Calculated properties

[r2SCAN+rVV10] Mo(110), with half a layer of O in threefold hollows (2×1), surface Mo atom (bonded to 2 O and 10 Mo, and to N of the adsorbate; 1.0 Å below the adsorbate-free surface's top heavy atom; one of 2 alike) beside reacted Zr(NEtMe)4 (split into C9H24N3Zr (on Mo and O) and C3H8N (on Mo)), coverage 0.55 per nm² (remark: other products may be lower): shortest bond length Mo-O = 2.06 Å, longest bond length Mo-O = 2.15 Å, shortest bond length Mo-Mo = 2.57 Å, longest bond length Mo-Mo = 3.26 Å, bond length Mo-N (to the adsorbate) = 2.24 Å